Calculated properties

| compound | symmetry | system | method | remark | result |
|---|---|---|---|---|---|
| amorphous Ga-Zn oxide (Ga:Zn = 5:1) | - | O atom (of a hydroxyl; neighbours Ga at 1.87 Å (which has 5 O), Ga at 1.94 Å (5 O); H at 0.994 Å; 0.99 Å from the defect) at interstitial H (charge +1; as a hydroxyl; nearest metals Ga at 2.4 Å, Ga at 2.4 Å, Ga at 2.6 Å, Zn at 2.7 Å and Zn at 3.1 Å) | LAK ΔSCF on r2SCAN geometries | a learned potential made the glass; without the cell's charged background, about 0.2 eV higher per unit of positive charge | O 1s binding energy relative to the average for oxygen in the defect-free film 1.22 eV |
| amorphous In-Ga-Zn-O (In:Ga:Zn = 2:3:1) | - | O atom (neighbours Ga at 1.84 Å (which has 4 O), In at 2.17 Å (5 O), In at 2.45 Å (5 O), In at 2.47 Å (6 O); 2.49 Å from the defect) at an O vacancy holding two H (charge 0; as two H on metals; the missing O was bonded to 1 In and 2 Ga; nearest metals Ga at 1.8 Å, In at 2.2 Å, Ga at 2.4 Å, Ga at 3.4 Å and Ga at 3.8 Å) | r2SCAN ΔSCF | not checked against measurements; a learned potential made the glass | O 1s binding energy relative to the average for oxygen in the defect-free film -0.40 eV |
| amorphous InGaZn4O7 with an amorphous Al2O3 overlayer | - | O atom (bonded to 1 H at 0.96 Å and 2 Al at 1.79 to 1.81 Å; bonded to the added H; 4.3 Å into the amorphous Al2O3 from the interface) at an O vacancy with added 2 H (charge +2; 1.4 Å into the amorphous Al2O3 from the interface) in a stack | PBEsol ΔSCF on HSE06 geometries | atoms' shifts narrowly missed their lab check; one small model of the interface; includes a wider rearrangement of the stack | O 1s binding energy shift relative to the average inside the defect-free amorphous Al2O3 1.70 eV; ΔE_init(O 1s) relative to the mean binding energy inside defect-free a-Al2O3 1.13 eV; core-hole relaxation contribution to the O 1s chemical shift vs. the defect-free a-Al2O3 interior average 0.57 eV |
| amorphous In2O3 with an amorphous HfO2 overlayer | - | O atom (bonded to 1 O at 1.44 Å, 2 Hf at 2.25 to 2.37 Å and 1 La at 2.47 Å; bonded to the added La; 2.4 Å into the amorphous HfO2 from the interface) at an O vacancy with 2 La in place of 2 Hf beside it (charge +2; 1.5 Å into the amorphous HfO2 from the interface) in a stack | r2SCAN ΔSCF on HSE06 geometries | atoms' shifts narrowly missed their lab check; one small model of the interface; includes a wider rearrangement of the stack; includes this model's interface dipole | O 1s binding energy shift relative to the average inside the defect-free amorphous In2O3 2.70 eV |
| In-Ga-O in the amorphous phase (In:Ga at. ratio 1:5) | - | O atom (neighbours Ga at 1.88 Å (which has 4 O), Ga at 1.89 Å (4 O), Ga at 1.98 Å (4 O); 2.21 Å from the defect) at an O vacancy (charge +2; the missing O was bonded to 1 In and 2 Ga; nearest metals Ga at 2.1 Å, Ga at 2.4 Å, In at 2.5 Å, Ga at 3.6 Å and Ga at 3.6 Å) | r2SCAN ΔSCF | not checked against measurements; a learned potential made the glass; includes a lasting rearrangement of the glass; without the cell's charged background, about 0.2 eV higher per unit of positive charge | O 1s binding energy relative to the average for oxygen in the defect-free film 1.05 eV |
| tetragonal SrTiO3 | I4/mcm | Mg on Ti's site next to a vacancy of O, charge 0, on the O site with 2 Ti at 1.96 Å and 4 Sr at 2.76 Å, atom: O with 1 Ti at 1.86 Å, 1 Mg at 1.99 Å and 4 Sr at 2.67 to 2.89 Å, 2.0 Å from the defect | r2SCAN ΔSCF | such values missed their lab check | O 1s BE shift referenced to the same crystallographic site in the pristine host -0.10 eV; O 1s binding energy minus its site-averaged value in the defect-free lattice -0.10 eV; initial-state O 1s binding-energy shift with respect to the corresponding site in the pristine crystal -0.23 eV; core-hole screening component of the oxygen 1s XPS chemical shift vs. the same crystallographic site in the defect-free crystal 0.13 eV |
| o-Hf0.5Zr0.5O2(100)/a-SiO2 heterostructure | - | O atom (bonded to 1 H at 0.98 Å, 1 Si at 1.64 Å and 1 Hf at 2.30 Å; bonded to the added H; 0.7 Å into the amorphous SiO2 from the interface) at an O vacancy with added H (charge +3; 1.4 Å into the amorphous SiO2 from the interface) in a stack | r2SCAN ΔSCF on HSE06 geometries | atoms' shifts narrowly missed their lab check; one small model of the interface; the alloy is an ordered stand-in; includes a wider rearrangement of the stack; atoms move off their sites; the passivant doesn't stay bonded at the defect; includes this model's interface dipole | O 1s XPS shift relative to the mean line of pristine orthorhombic Hf0.5Zr0.5O2 3.36 eV |
| monoclinic HfO2 | P21/c, no. 14 | tungsten-carbon pair (W_Hf–C_O), charge +2, on the O site with 3 Hf at 2.04 to 2.14 Å, atom: O with 1 C at 1.48 Å, 1 W at 2.14 Å and 2 Hf at 2.23 to 2.24 Å, 1.5 Å from the defect | HSE06 ΔSCF on r2SCAN geometries | such values missed their lab check | O 1s BE shift referenced to the same crystallographic site in the pristine host 2.71 eV; O 1s binding energy minus its site-averaged value in the defect-free lattice 2.45 eV |
| bixbyite Y2O3 | - | vacancy-aluminum pair (Va_O–Al_Y), charge 0, on the Y site with 6 O at 2.25 to 2.33 Å, atom: O with 1 Al at 1.84 Å and 3 Y at 2.31 to 2.42 Å, 1.8 Å from the defect | r2SCAN ΔSCF | such values missed their lab check | O 1s XPS chemical shift relative to the defect-free host 0.17 eV; O 1s BE shift due to initial-state effects, relative to the perfect lattice 0.17 eV; screening contribution to the O 1s binding-energy shift with respect to the pristine crystal 0.00 eV |
| In-Zn-O in the amorphous phase (In:Zn at. ratio 2:1) | - | O atom (neighbours In at 2.11 Å (which has 6 O), In at 2.11 Å (5 O), In at 2.20 Å (6 O)), quenched structure 4, no defects | LAK ΔSCF on r2SCAN geometries | not checked against measurements; a learned potential made the glass | O 1s binding energy relative to the average for oxygen in the defect-free film 0.05 eV |
| amorphous In-Ga-Zn oxide (In:Ga:Zn = 1:2:1) | - | O atom (neighbours Ga at 1.84 Å (which has 4 O), Ga at 1.88 Å (5 O), In at 2.18 Å (5 O)), defect-free, quenched sample 5 | LAK ΔSCF on r2SCAN geometries | not checked against measurements; a learned potential made the glass | O 1s binding energy relative to the average for oxygen in the defect-free film 0.09 eV |
| Al2O3 film on the Ge(001) substrate | - | O atom (bonded to 3 Al at 1.70 to 1.87 Å; 2.5 Å from the defect's centre; 3.1 Å into the amorphous Al2O3 from the interface) at an O vacancy (charge 0; 3.5 Å into the amorphous Al2O3 from the interface) in a stack | PBEsol ΔSCF on HSE06 geometries | atoms' shifts narrowly missed their lab check; one small model of the interface | O 1s binding energy shift relative to the average inside the defect-free amorphous Al2O3 -0.58 eV; ΔE_init(O 1s) relative to the mean binding energy inside defect-free a-Al2O3 -0.47 eV; core-hole relaxation contribution to the O 1s chemical shift vs. the defect-free a-Al2O3 interior average -0.11 eV |
| amorphous In-Ga-Zn-O (In:Ga:Zn = 3:1:1) | - | O atom (neighbours In at 2.12 Å (which has 5 O), In at 2.16 Å (5 O), In at 2.20 Å (6 O), In at 2.24 Å (5 O); 2.73 Å from the defect) at an O vacancy holding one H (charge -1; as H on metal; the missing O was bonded to 4 In; nearest metals In at 2.1 Å, In at 2.1 Å, In at 2.5 Å, In at 2.6 Å and In at 2.8 Å) | HSE06 ΔSCF on r2SCAN geometries | not checked against measurements; a learned potential made the glass; it may ionize in a larger cell; metals trap two of the electrons, and in HSE06 such forms are almost never as stable as charge +1; without the cell's charged background, about 0.2 eV higher per unit of positive charge | O 1s binding energy relative to the average for oxygen in the defect-free film -0.59 eV |
| In-Ga-O in the amorphous phase (In:Ga at. ratio 1:2) | - | O atom (neighbours Ga at 1.86 Å (which has 4 O), Ga at 1.89 Å (5 O), In at 2.10 Å (5 O); 2.72 Å from the defect) at an O vacancy (charge 0; the missing O was bonded to 2 Ga; nearest metals Ga at 1.6 Å, Ga at 1.7 Å, Ga at 2.6 Å, In at 3.3 Å and In at 3.5 Å) | LAK ΔSCF on r2SCAN geometries | not checked against measurements; a learned potential made the glass | O 1s binding energy relative to the average for oxygen in the defect-free film 0.12 eV |
| bare (0001)-oriented slab of hexagonal La2O3 | - | surface O atom (bonded to O and 4 La; 2.2 Å below the adsorbate-free surface's top heavy atom) beside reacted F2 (split into 2 × F (on La)), coverage 0.83 × 10¹⁴ cm⁻² | r2SCAN ΔSCF on r2SCAN+rVV10 geometries | its lab check passed, but had no case like this; the substrate's O line converged slowly; other products may be lower; a little less sure, as it converged slowly | E_B(O 1s) − E_B(substrate O 1s) 3.04 eV; final-state relaxation term in BE(O 1s) − BE(substrate O 1s) 0.40 eV |
| amorphous In-Ga-Zn-O (In:Ga:Zn = 2:1:1) | - | O atom (neighbours Zn at 1.96 Å (which has 4 O), In at 2.09 Å (5 O), In at 2.11 Å (7 O); 2.72 Å from the defect) at interstitial H (charge -1; as H on metal; nearest metals In at 1.8 Å, In at 1.9 Å, Zn at 2.7 Å, Zn at 3.0 Å and In at 3.2 Å) | HSE06 ΔSCF on r2SCAN geometries | not checked against measurements; a learned potential made the glass; usually not the lowest form at this charge; without the cell's charged background, about 0.2 eV higher per unit of positive charge | O 1s binding energy relative to the average for oxygen in the defect-free film -1.01 eV |
| hydroxylated α-cristobalite SiO2(101) (single silanols, 4.9 OH/nm²) | - | O atom (in C2H6ClO3Si; bonded to O and C; accepting an H bond from O) of the adsorbed product of the step O-SiMe2Cl* + O3 → O-SiMeCl(OOOMe)* (earlier: SiMe2Cl2 binds at O-H and loses Cl as HCl), coverage 0.61 × 10¹⁴ cm⁻² | HSE06 ΔSCF on r2SCAN+rVV10 geometries | not checked against measurements; the product may have lower forms; less sure, as electrons probably drifted into a level that the hole pulls down | chemical shift ΔE_b of the oxygen 1s binding energy relative to oxygen bonded to oxygen in O3 vapour -1.65 eV |
| Al2O3 film on the Al0.25Ga0.75N(0001) substrate | - | added O atom (bonded to 1 H at 0.96 Å, 1 Ga at 1.84 Å and 1 Al at 1.96 Å; 0.7 Å into the amorphous Al2O3 from the interface at the Ga face (0001) of Al0.25Ga0.75N) at a Ga dangling bond (backed by three N) with added OH (charge 0; 0.3 Å into the amorphous Al2O3 from the interface at the Ga face (0001) of Al0.25Ga0.75N) in a stack | r2SCAN ΔSCF on HSE06 geometries | atoms' shifts narrowly missed their lab check; one small model of the interface; the glass has partly ordered | O 1s binding energy shift relative to the average inside the defect-free amorphous Al2O3 1.03 eV |
| bare θ-TaN(0001), ending in Ta | - | O atom (in CH3O; bonded to C, and to 3 Ta of the surface) of reacted MeOH (split into CH3O (on Ta) and H (on Ta)), coverage 1.12 × 10¹⁴ cm⁻² | RPBE ΔSCF on r2SCAN+rVV10 geometries | not checked against measurements; the surface is metastable, as it has a lower form; other products may be lower | core-level O 1s binding-energy shift (relative to O bonded to H and C in gaseous MeOH, after adding the adsorbate-free surface's work function) -1.47 eV |
| amorphous In-Ga-Zn-O (In:Ga:Zn = 2:1:2) | - | O atom (of a hydroxyl; neighbours Zn at 2.07 Å (which has 3 O), In at 2.24 Å (6 O), Zn at 2.25 Å (5 O); H at 0.966 Å; 0.97 Å from the defect) at interstitial H (charge -1; as a hydroxyl; nearest metals Zn at 2.6 Å, Zn at 2.7 Å, In at 2.7 Å, Ga at 3.0 Å and Zn at 3.2 Å) | r2SCAN ΔSCF | a learned potential made the glass; it may ionize in a larger cell; metals trap two of the electrons, and in HSE06 such forms are almost never as stable as charge +1; includes a lasting rearrangement of the glass; without the cell's charged background, about 0.2 eV higher per unit of positive charge | O 1s binding energy relative to the average for oxygen in the defect-free film 1.31 eV |
| amorphous In-Ga-Zn-O (In:Ga:Zn = 2:1:3) | - | O atom (of a hydroxyl; neighbours Zn at 2.06 Å (which has 4 O), In at 2.08 Å (5 O), Zn at 2.26 Å (5 O); H at 1.039 Å; 1.04 Å from the defect) at an O vacancy holding two H (charge +2; as one H on metal and a hydroxyl; the missing O was bonded to 3 In and 1 Zn; nearest metals In at 2.0 Å, Zn at 2.3 Å, In at 2.4 Å, In at 2.8 Å and Zn at 2.8 Å) | LAK ΔSCF on r2SCAN geometries | a learned potential made the glass; without the cell's charged background, about 0.2 eV higher per unit of positive charge | O 1s binding energy relative to the average for oxygen in the defect-free film 1.21 eV |
| monoclinic HfO2(010) between Mo(110) electrodes | - | O atom (bonded to 2 Hf at 2.08 to 2.10 Å and 2 Mo at 2.15 to 2.23 Å; 2.9 Å from the defect's centre; 1.8 Å into the monoclinic HfO2(010) from the electrode's outer plane) at N on O's site (1.4 Å outside the electrode's outer plane) in a stack | r2SCAN ΔSCF | atoms' shifts narrowly missed their lab check; one small model of the interface | O 1s binding energy shift with respect to the same atom without the defect 0.11 eV |
| In-Zn-O in the amorphous phase (In:Zn at. ratio 1:2) | - | O atom (neighbours Zn at 1.92 Å (which has 3 O), In at 2.10 Å (5 O), Zn at 2.11 Å (5 O), In at 2.19 Å (5 O); 2.94 Å from the defect) at an O vacancy holding one H (charge +1; as H on metal; the missing O was bonded to 1 In and 3 Zn; nearest metals Zn at 1.9 Å, Zn at 1.9 Å, In at 2.4 Å, Zn at 2.8 Å and In at 3.0 Å) | r2SCAN ΔSCF | not checked against measurements; a learned potential made the glass; includes a lasting rearrangement of the glass; without the cell's charged background, about 0.2 eV higher per unit of positive charge | O 1s binding energy relative to the average for oxygen in the defect-free film 0.14 eV |
| amorphous In-Ga-Zn-O (In:Ga:Zn = 5:1:6) | - | O atom (of a hydroxyl; neighbours Zn at 2.03 Å (which has 4 O), In at 2.28 Å (5 O), In at 2.28 Å (5 O); H at 0.986 Å; 0.99 Å from the defect) at an O vacancy holding two H (charge 0; as one H on metal and a hydroxyl; the missing O was bonded to 2 In and 1 Ga; nearest metals Ga at 1.9 Å, In at 2.3 Å, In at 2.5 Å, Zn at 3.2 Å and Zn at 3.8 Å) | HSE06 ΔSCF on r2SCAN geometries | a learned potential made the glass; it may ionize in a larger cell | O 1s binding energy relative to the average for oxygen in the defect-free film 1.17 eV |